DD-r²SCAN gives a Si substitutional on Hf paired with an Al substitutional on Zr in HfZrO4 (space group Pc) (ordered alloy, lowest-energy configuration for each charge state) (remark: not checked against measurements) a lowest eigenvalue of the elastic dipole tensor in charge state -1, with the Fermi level at the VBM (positive for lattice expansion) of -21.4 eV, an intermediate principal value of the force dipole tensor (elastic dipole, positive for dilation of the crystal) in the -1 charge state, E_F at the valence band top of -7.0 eV and a P_max(q = -1, E_F = E_VBM), largest eigenvalue of the elastic dipole tensor (positive = expansion) of 0.0 eV.
DFT (PBEsol) predicts that the band of the umbrella of CH3 bonded to Si (the higher in wavenumber of 2 such; 2 modes per cell) at the reacting site after the step O-H* + HfCl4 → O-HfCl3* + HCl on α-cristobalite SiO2(101) with a trimethylsiloxy grafting density of 2.4 nm⁻² and 2.4 OH groups per nm² (cell area 1.6 nm²) (remark: not checked against measurements; one of several forms of this termination; the product may have lower forms) has an I_IR per cell (E ⊥ surface) of 13 km/mol.
r²SCAN-D4//ωB97X-D3(BJ) predicts that gaseous ScCp2(SiH3) (name: bis(cyclopentadienyl)(silyl)scandium) (remark: not checked against measurements) has a vertical IP of 7.43 eV, an IP_ad (cation rearranges during geometry optimization) of 6.84 eV, an E(neutral) − E(anion) with both at the neutral equilibrium geometry of 0.56 eV, an EA (adiabatic) of 0.85 eV and a vertical detachment energy (VDE) of the anion of 0.81 eV.
r²SCAN+rVV10 gives the etch step (*Ge)2(*GeI)GeI + HI(g) → (*Ge)(*GeI)GeI2 + *GeH (HI breaking the Ge-Ge back bond) on iodine-passivated Ge(100)-2×1 surface with one iodine atom on each dimer atom (1.28 nm² surface cell) (remark: this method missed its lab check on barriers; a higher saddle may lie on the way; a lower path may exist) an activation energy E_a with respect to the adsorbed reactant state of 2.47 eV, a TS energy relative to isolated reactants of 2.24 eV, an E_a (reverse) of 1.16 eV and a largest energy rise from any state to a later one on the reaction profile (overall barrier) of 2.47 eV.
DD-PBE0 on HSE06 geometries gives N on O's site next to Sc on Hf's site in HfO2 (space group Pca21) (charge +1, spin 1/2, on the O site with 3 Hf at a mean 2.10 Å, about C1 symmetry, nucleus: Hf with 7 O at 2.09 to 2.29 Å, 3.08 Å from the atom with the most spin) (remark: the electron may be partly the host's own; the isotropic part lacks core polarization) an isotropic hyperfine coupling constant of ¹⁷⁷Hf of 26.7 MHz and an axial part (A∥ − A_iso)/2 of the ¹⁷⁷Hf hyperfine tensor of 2.50 MHz.
PBEsol ΔSCF on r²SCAN+rVV10 geometries predicts that a surface O atom (bonded to 2 Al, and to Ga of the adsorbate; level with the adsorbate-free surface's top heavy atom) beside intact adsorbed GaMe3 on bare amorphous Al2O3 (coverage 0.90 per nm²) (remark: its lab check passed, but had no case like this; one small patch, and a learned potential made the glass; partly dissociated, with a bond stretched by over 18%; at best metastable, as a reacted form is lower) has an O 1s core-level binding energy (CLBE, from the surface's pre-adsorption vacuum level, aligned to one measured peak) of 536.55 eV and a ΔBE(O 1s) vs. the substrate peak of -0.34 eV.
HSE06 hybrid DFT predicts that Mo on C's site in C (space group Fd-3m) (in its lowest form at each charge) has a formation energy relative to the unstrained crystal at -1.5% hydrostatic volume strain, charge -1, Fermi energy at the valence band edge of 635 meV, a formation energy relative to the unstrained crystal at +1.5% hydrostatic volume strain, charge -1, Fermi energy at the valence band edge of -621 meV, a formation energy shift for q = -1 at E_F = E_V under -2% in-plane biaxial strain on (001), energetically preferred orientation of 1217 meV, a formation energy shift for q = -1 at E_F = E_V under +2% in-plane biaxial strain on (001), energetically preferred orientation of -1797 meV, a change in defect formation energy at -1% strain under uniaxial stress along [110] for charge state -1, most favorable orientation, Fermi level at the VBM of 278 meV and a change in defect formation energy at +1% strain under uniaxial stress along [110] for charge state -1, most favorable orientation, Fermi level at the VBM of -446 meV.
optB88-vdW//rev-vdW-DF2 predicts that cleavage of SiHCl3* into SiHCl2* + Cl* on a CoSi2(111) slab terminated by Si and pre-covered by 1.8 PF3 per nm² (surface cell area 1.12 nm²) (remark: the same calculation in rev-vdW-DF2 missed its lab check on clean surfaces' barriers) has a reaction barrier measured from the adsorbed reactant of 1.24 eV, a reverse reaction barrier with respect to separately adsorbed products of 1.72 eV, a TS energy vs. gas-phase reactant of 0.61 eV and a ΔE_TS relative to the clean surface (gas-phase reference for both) of 0.00 eV.
r²SCAN+rVV10 predicts that a single W adatom at a square-microfacet (A-type) step on the Rh(111) surface (remark: this method missed its lab check on barriers; the adatom is metastable, as it's lower once it enters or rearranges the surface; the slab's magnetism may be an artefact) has an activation energy for adatom hopping on the upper terrace of 0.433 eV, a ledge diffusion barrier, hopping at the foot of the step of 0.899 eV, a downhill hopping barrier across the step, from the upper edge of 1.317 eV, a Schwoebel barrier for hopping over the step edge (descent saddle less terrace saddle) of 1.039 eV, an interlayer diffusion barrier by the exchange (push-out) mechanism, from the upper step edge of 0.196 eV and a ΔE_ES for the exchange mechanism, E_TS(descent) − E_TS(terrace) of -0.082 eV.
RPBE//rev-vdW-DF2 gives the reaction Ru(Me-amd)2(CO)2* → Ru(CH3NC(CH3)NCH2)(Me-amd)(CO)2* + H* on Ru(10-15) precovered with 5.9 CH3 per nm² (1.69 nm² cell, Me-amd: N,N'-dimethylacetamidinate) (remark: the layer rearranges into a higher form than its reference, and a lower one may exist; the search may have missed a lower arrangement of the layer; the reactant is unbound in this method, so this means little) a reaction barrier measured from the adsorbed reactant of 0.98 eV.
r2SCAN meta-GGA predicts that an O atom (bonded to 4 In at 2.13 to 2.30 Å) in In2O3 (amorphous) (sample 6, generated by quenching, no defect introduced) (remark: such values missed their lab check; a learned potential made the glass) has a ¹⁷O quadrupole coupling constant (C_Q) of 2.71 MHz and an electric-field-gradient (EFG) asymmetry η of 0.60.
PBEsol on HSE06 geometries gives a Ti substitutional on Hf paired with a P substitutional on Si in HfSiO4 (space group I41/amd) (charge -3, spin 1, about C1 symmetry, nucleus: Hf with 8 O at 2.11 to 2.35 Å, 3.55 Å from the atom with the most spin) (remark: hardly checked against measurements for such a metal; the isotropic part lacks core polarization) an isotropic hyperfine coupling constant of ¹⁷⁷Hf of 6.08 MHz and an axial part (A∥ − A_iso)/2 of the ¹⁷⁷Hf hyperfine tensor of -0.17 MHz.
ωB97X-D3(BJ) predicts that the transition state of the gas-phase protolysis In(CH3O)2(CH3) + CH3OH → In(CH3O)3 + CH4 (singlet path) has an In-C distance (breaking bond) of 2.37 Å, an In–C Mayer BO (bond being broken) of 0.57, a H-O distance (breaking bond) of 1.27 Å, a H–O Mayer BO (bond being broken) of 0.39, a bond-forming In···O distance of 2.13 Å and a Mayer's bond order for the nascent indium-oxygen bond of 0.51.
ωB97M-V/SMD//B3LYP-D4 predicts that the aqueous cleavage of the Si-C bond of Si(OH)3-CH2F (a cluster model of a low-k film, as made or after a plasma) by acid hydrolysis with H3O⁺ (3 further explicit waters, etchant at 1 mol/L, associative path) (remark: this method missed its lab check; probably too high, as the hydronium must stay beside the bond) has a Gibbs energy of activation at 25 °C taken as the largest increase from the reactants or any preceding minimum of 190.9 kJ mol⁻¹, a log10 of the pseudo-first-order Eyring rate constant per bond in s⁻¹ at 25 °C and 1 mol/L etchant of -20.6 and a log10 of the bimolecular Eyring rate constant per bond (L mol⁻¹ s⁻¹, 25 °C, dilute limit) of -20.6.
HSE06 hybrid DFT predicts that a V_O defect in the vicinity of the interface between Al2O3 and the In-terminated (001) surface of InAs (4.5 Å into the amorphous Al2O3 from interface 2, the lower cation-terminated (001) face of InAs against Al2O3, at a site bonded to 3 Al) (remark: one site in one model; includes a wider rearrangement of the stack; a nearby site is lower; a lower state of another sort isn't counted; a lower structure may be missing; this method missed its lab check) has an effective correlation energy U_eff at charge state +1 of -2.44 eV.
r²SCAN+rVV10 predicts that the reaction CH3* + H* → CH2* + H2(g) (elimination from an adsorbed fragment; the group's H leaves with the other site's H) at two bonded surface atoms (Si-CH3 and C-H) on otherwise H-passivated 4H-SiC (11-20) surface (1.07 nm² supercell) (remark: not checked against measurements; the path's product lies well above the lowest) has a reaction energy ΔE with the products at infinite separation of 4.09 eV, a reaction energy excluding product desorption of 4.04 eV and a desorption energy of the gas-phase product of 0.05 eV.
r²SCAN+rVV10 predicts that a surface Zr atom (bonded to 6 O, and to Cl of the adsorbate; 1.4 Å below the adsorbate-free surface's top heavy atom) beside intact adsorbed Cl2 on pristine monoclinic ZrO2(-111) (adsorbate coverage of 0.75 per nm²) (remark: at best metastable, as a reacted form is lower) has a smallest bonded Zr–O distance of 2.05 Å, a maximum bond distance r_max(Zr–O) of 2.20 Å and a Zr(surface)-Cl(adsorbate) bond distance of 2.68 Å.
optB88-vdW//rev-vdW-DF2 gives SiH4(ads) → SiH3(ads) + H(ads) on Mo(110) at an I precoverage of 6.2 nm⁻² (surface cell area 1.12 nm²) (remark: not checked against measurements; the layer rearranges into a higher form than its reference, and a lower one may exist; it may split as it lands; an adsorbed state may be short-lived) a reaction energy relative to isolated adsorbed species, without coadsorbate interactions of -1.06 eV.
ωB97X-D3(BJ) predicts that the transition state of the gas-phase abstraction Al(CH3CH(CH3)O)(CH3)2 + O → Al(CH3C(CH3)O)(CH3)2 + OH (on the triplet surface) has a C-H distance (breaking bond) of 1.21 Å, a C–H Mayer BO (bond being broken) of 0.67, a bond-forming O···H distance of 1.45 Å and a Mayer's bond order for the nascent oxygen-hydrogen bond of 0.25.
r²SCAN+rVV10 gives the etch step (*N)(*O)2SiF + HF(g) → (*O)2SiF2 + *NH (HF breaking the Si-N back bond) on amorphous Si2N2O with surface concentrations [NH2] = 1.7 nm⁻², [OH] = 3.4 nm⁻² and [NH] = 3.4 nm⁻² (reacting Si with initial Si–F 1.59 Å, Si–O 1.62 and 1.62 Å and Si–N 1.70 Å, 1.70 Å bond cleaved, 1.18 nm² supercell) (remark: not checked against measurements; one patch of a glass that a learned potential made; one site of one small amorphous model; the surface is metastable, as it has a lower form) an adsorption energy E_ads before reaction (negative = exothermic) of -0.83 eV.
r²SCAN on HSE06 geometries gives an interstitial F atom paired with a Be substitutional on Ga in alpha-GaN (charge -1, spin 1/2, about Cs symmetry, nucleus: N with 4 Ga at 1.92 to 1.97 Å, 2.75 Å from the atom with the most spin, mean of 2 alike) a ¹⁴N nuclear quadrupole coupling constant of -0.68 MHz and a N↑ − N↓ in the atom's Voronoi cell of 0.018 electrons.
HSE06 hybrid DFT gives a Zn substitutional on Al paired with a Hf substitutional on Al in wurtzite AlN (lowest-energy configuration for each charge state) (remark: not checked against measurements) a formation energy relative to the unstrained crystal at -1.5% hydrostatic volume strain, charge -1, Fermi energy at the valence band edge of 265 meV, a formation energy relative to the unstrained crystal at +1.5% hydrostatic volume strain, charge -1, Fermi energy at the valence band edge of -261 meV, a strain-induced shift in formation energy under -2% in-plane biaxial strain on (001), q = -1, E_F = E_VBM of 754 meV, a strain-induced shift in formation energy under +2% in-plane biaxial strain on (001), q = -1, E_F = E_VBM of -800 meV, a change in defect formation energy at -1% strain under uniaxial stress along [100] for charge state -1, most favorable orientation, Fermi level at the VBM of 138 meV and a change in defect formation energy at +1% strain under uniaxial stress along [100] for charge state -1, most favorable orientation, Fermi level at the VBM of -146 meV.
r2SCAN meta-GGA gives MgZnO2 (Pmc21) with W on 6.25% of the Zn sites (1.3×10²¹ cm⁻³) (ordered alloy, periodic array of neutral dopants, at the undoped r2SCAN lattice, site symmetry 1, no spin-orbit coupling) (remark: not checked against measurements; another form is close in energy, and other methods may prefer it) a calculated lowest maj.-spin in-gap IB mean energy, E − E_VBM of 1.84 eV, a calculated E_IB,bottom − E_V for the lowest majority-spin impurity band in the gap of 1.60 eV, a calculated E_top − E_VBM of the lowest majority-spin in-gap impurity band of 1.95 eV, a filling fraction of the lowest in-gap impurity band in the majority spin channel of 100 %, a W-projected weight of the lowest spin-majority gap impurity band of 54 % and a W-neighbor fraction of the lowest majority-spin IB in the gap of 19 %.
RPBE//rev-vdW-DF2 gives HCOOH adsorbed on Ir(111) precovered with 1.9 (Cp) per nm² (1.61 nm² cell) (remark: the same calculation in rev-vdW-DF2 missed its lab check on clean surfaces; the layer has a lower arrangement that the search missed; the clean surface's cell may differ in width) an adsorption energy difference from the bare surface (positive if weaker) of 0.34 eV.
DFT (PBEsol) gives wurtzite GaN with Ca on 12.5% of the cation sites and Ge on 12.5% of the cation sites (stress-free, one quasi-random Ga36Ca6Ge6N48 cell) (remark: not checked against measurements) an ε_11^S (static, ⊥ c) of 11.10 and a static dielectric constant parallel to c at constant strain, ε_∥^S of 11.95.
ωB97M-V//ωB97X-D3(BJ) gives the gas-phase dissociative ionization e⁻ + HfH(NMe2) → HfH + NMe2⁺ (rearranged) + 2 e⁻ (remark: not checked against measurements; the spin-orbit correction may lower a closed shell slightly too much) a thermodynamic threshold energy at 0 K of 9.77 eV.
ωB97M-V/C-PCM//B3LYP-D4 gives the aqueous cleavage of the Si-O bond of SiF3-OAl(OH)3⁻ (a cluster model of a silicate of Al) by water (helped by H3PO4) (extra explicit waters: 3, etchant: 1 M, mechanism: associative) (remark: this method missed its lab check; the vibrations don't confirm a saddle; the metal has fewer neighbors than in many solids, so may react far more easily than its film; the metal may hold too few waters; forms with a further bridge, which can be much lower, were left out) a Gibbs energy of activation at 25 °C taken as the largest increase from the reactants or any preceding minimum of 45.3 kJ mol⁻¹ and a log10 of the pseudo-first-order Eyring rate constant per bond in s⁻¹ at 25 °C and 1 mol/L etchant of 4.9.
optB86b-vdW on r²SCAN geometries gives iron impurity atoms dissolved in Hf (space group P63/mmc) (remark: the same calculation in r2SCAN missed its lab check) a Q_int (equilibrium, from the most stable site) of 0.59 eV.
r²SCAN-D4//ωB97X-D3(BJ) predicts that gaseous Si(GeH3)(NMe2)3 (name: tris(dimethylamino)(germyl)silane) (remark: not checked against measurements) has a vertical IP of 7.10 eV and an adiabatic ionisation energy of 6.98 eV.
r²SCAN on HSE06 geometries gives a S substitutional on O in wurtzite ZnO (space group P63mc) (charge state +1, total spin 1/2, approximate point group C1) (remark: this charge is never the stable one; not fully relaxed; probably depends on the cell's size; sensitive to the k-mesh) a total spin-up minus spin-down population of the O atoms of 0.70 electrons, a total spin-up minus spin-down population of the S atoms of 0.10 electrons and a total spin-up minus spin-down population of the Zn atoms of 0.19 electrons.
r2SCAN meta-GGA gives Os on Ga's site in beta-Ga2O3 (space group C2/m) (on the Ga site with 6 O neighbours at a mean 2.00 Å, net spin 2 μB at charge +1 and 1 μB at charge 0) (remark: the host also self-traps holes; such barriers missed their lab check, and real ones can be far lower) a hole capture barrier E_b (classical, CCD, initial charge state q = 0) of 1.18 eV and a Marcus-theory energy barrier to hole capture, initial charge 0 of 1.23 eV.
r2SCAN meta-GGA gives vacancy-mediated Rh diffusion in TiAlN2 (space group I41/amd) (ordered alloy, substitutional on the N site, paired with a N vacancy) a Q_Bader(Rh), lowest-energy state of -2.24 e, a m_Rh, lowest-energy state of 0.02 μ_B, a ΔV_rel (ground state) of 15.1 Å3, a shortest Rh-Al distance in the lowest-energy state of 2.16 Å, a shortest Rh-Ti distance in the lowest-energy state of 2.25 Å and a shortest Rh-N distance in the lowest-energy state of 2.74 Å.